RPBE + dilute-defect thermodynamics predicts that W vacancy in Al5W (P6322) (remark: not checked against measurements) has a low-temperature effective formation energy at exact stoichiometry of 1.94 eV.
PBE0-D3(BJ)//ωB97X-D3(BJ) gives the gas-phase dissociative ionization e⁻ + InMeF → InF + CH3⁺ + 2 e⁻ (remark: not checked against measurements) a 0 K thermochemical threshold energy of 10.53 eV.
ωB97M-V//ωB97X-D3(BJ) predicts that the gas-phase dissociation AsH2(OiPr)⁻ → AsH2 + OiPr⁻ (remark: not checked against measurements; the ion is at best metastable) has a dissociation energy at 0 K of 0.77 eV.
B2GP-PLYP-D3(BJ)//ωB97X-D3(BJ) predicts that the gas-phase dissociative electron attachment e⁻ + SnF4(OMe2) → SnF3(OMe2) + F⁻ (remark: not checked against measurements) has a 0 K thermochemical threshold energy of 1.38 eV.
DFT-r2SCAN gives the point defect Cu_Hf in monoclinic HfO2 (P21/c, #14) (net spin 1 μB at charge 0 and 2 μB at charge -1, in a metastable form at charge -1) (remark: the same atoms are lower as another defect; this method missed its lab check) a trap level Et − Ev (-1/0) of 0.32 eV and a trap depth Ec − Et (-1/0) of 4.27 eV.
rev-vdW-DF2 gives OH adsorbed on Rh(111) with a precoverage of 6.0 CO nm⁻² (1.01 nm² cell) a net charge of the adsorbed species by Bader analysis of -0.41 e, an adsorption-induced work function change of -0.32 eV and a maximum harmonic vibrational wavenumber of the adsorbate of 3583 1/cm.
ωB97M-V/SMD//B3LYP-D4 with 12 explicit outer waters gives the [TiO(C6H4O2)(OH)2]²⁻ dianion in the aqueous phase (square pyramidal, singlet, ligand bound by 2 phenolic O; ligand, in any protonation state: catecholate) a net IAO charge on the outer-sphere waters of -0.51 e.
DFT-r2SCAN gives Sc-substituted polar orthorhombic Hf0.5Zr0.5O2 with Sc on 6.25% of cation sites and 1.56% of the O sites vacant to compensate it ((111) film at -3% biaxial strain, one quasi-random Hf15Zr15Sc2O63 cell, uniform polarization reversal through the tetragonal structure) (remark: not checked against measurements; probably an upper bound) a ΔEsw (switching barrier) of 20.8 meV per formula unit.
r2SCAN+rVV10 gives tetragonal (P42/nmc) ZrO2 with Al on 6.25% of the cation sites and compensating vacancies on 1.56% of the O sites (stress-free, one quasi-random Zr30Al2O63 cell) (remark: this method missed its lab check) an energy above the polar orthorhombic phase (Pca2_1) of -1.9 meV per formula unit.
r2SCAN+rVV10//rev-vdW-DF2 predicts that the reaction acac* → CH3C(CH)O* + CH3CO* on Ru(10-15) (acac: acetylacetonate) (remark: not checked against measurements) has a reaction energy for separately adsorbed reactants and products of -0.02 eV.
PBE0-D3(BJ)//ωB97X-D3(BJ) gives the gas-phase dissociative electron attachment e⁻ + GeHMeCl → GeMeCl + H⁻ (remark: not checked against measurements) a 0 K thermochemical threshold energy of 1.26 eV.
DFT-r2SCAN gives cleavage fracture on a (111) plane decorated with Rh_Al substitutional defects in Al (Fm-3m, #225) (3.63 Rh per nm² or 1 per 4 primitive cells of the plane, neutral cell, cut between atomic planes 2.30 Å apart, with Rh on the relaxed surface after cleaving) a Bader charge on Rh of -2.29 e, a closest Rh-Al contact of 2.546 angstrom and a z(Rh) − z(topmost host atom) of -0.31 angstrom.
ωB97M-V//ωB97X-D3(BJ) gives gaseous ZrClI⁻ (anion of: chloroiodozirconium) (remark: a ground state's spin is unsure) a ground-state spin multiplicity (2S + 1) of 2.
PW6B95-D3(BJ)//ωB97X-D3(BJ) gives the metathesis reaction MoF6 + AlH(CH3)2 → MoHF5 + Al(CH3)2F in the gas phase (remark: not checked against measurements) a TS enthalpy at 298 K relative to separated reactants (singlet pathway, step 2 of 2) of -122.6 kJ/mol.
DD-PBE0 gives O_i in a-InGaZnO4 (at a site where it rests at charge 0 as a peroxide ion, with O bonded to Zn at 1.95 Å, Zn at 2.06 Å, and O bonded to Ga at 1.90 Å, In at 2.32 Å) (remark: a learned potential made the glass; not checked against measurements, and a related check on crystals missed; one site in one model) a trap depth Ec − Et (-2/0) of 1.13 eV and a trap level Et − Ev (-2/0) of 2.30 eV.
ωB97M-V without VV10//ωB97X-D3(BJ) predicts that gaseous OsO (name: osmium monoxide) (remark: a ground state's spin is unsure; spin-contaminated; lacks the spin-orbit correction) has a dipole moment of 2.27 D and an isotropic static electronic polarizability of 7.82 Å³.
DFT-r2SCAN predicts that an added fluorine atom in amorphous Ti37Al27C36 (mean over cells, without zero-point energy) (remark: not checked against measurements; a cell of the glass isn't fully settled; the glass itself settled at a site, which makes this unsure; a site's energy may be too low, if the glass itself settled; a most stable site has a host atom moved to another place, and a lower one may have been missed; a learned potential made the glass) has an energy of solution per solute atom at the most favorable site with respect to gas-phase F2 of -4.09 eV.
rev-vdW-DF2//r2SCAN+rVV10 gives the reaction [C5H7O2]* + Ru(tmm)(CO)3 → [C5H7O2]Ru(tmm)(CO)2* + CO (Ru(tmm)(CO)3 = tricarbonyl(trimethylenemethane)ruthenium) at a full inhibitor layer of acetylacetone (enol) (bound by Hacac → C5H7O2* + ½ H2; 2.4 per nm²) on bare platinum(111) (1.67 nm² cell) (remark: not checked against measurements; an unconfirmed saddle) a transition-state energy referenced to the reactants at infinite separation of 1.27 eV and a surface reaction barrier starting from the adsorbed state of 1.84 eV.
RPBE on rescaled r2SCAN geometries predicts that the point defect F_i in Cu (Fm-3m, #225) (under 1 bar each of HF and H2, if no compound forms) (remark: not checked against measurements) has a base-10 logarithm of the solid solubility of fluorine at 100 °C in atoms per matrix atom of -45.8, a base-10 logarithm of the solid solubility of fluorine at 400 °C in atoms per matrix atom of -27.3 and a base-10 logarithm of the solid solubility of fluorine at 800 °C in atoms per matrix atom of -18.6.
r2SCAN-D4//ωB97X-D3(BJ) predicts that the gas-phase dissociative ionization e⁻ + GeMe2(tBu) → GeMe2 + tBu⁺ + 2 e⁻ (remark: not checked against measurements; a structure keeps a stray imaginary mode) has a 0 K thermochemical threshold energy of 8.41 eV.
optB88-vdW//rev-vdW-DF2 gives the reaction WHBr* → WBr* + H* on W(110) (remark: the same calculation in rev-vdW-DF2 missed its lab check) a reaction barrier measured from the adsorbed reactant of 0.62 eV.
DFT-r2SCAN predicts that Al substituting for Ni at the Σ9 (221)[1-10] symmetric tilt grain boundary in CsCl-type NiAl (one antisite atom per 0.74 nm²) (remark: not checked against measurements) has an E_seg,min (from a substitutional site in bulk NiAl, negative if bound) of -1.22 eV.
PBE0-D3(BJ)//ωB97X-D3(BJ) predicts that gaseous Si(iPr)3 (name: triisopropylsilicon) (remark: this method's mean absolute error is over its lab check's limit) has an adiabatic electron affinity of 0.91 eV.
LDA on PBEsol geometries predicts that O atoms randomly occupying interstitial sites in niobium silicide NbSi2 (P6222, #180) (5.8 per 100 lattice sites) has a density of states at the Fermi level of 0.32 states/(eV atom).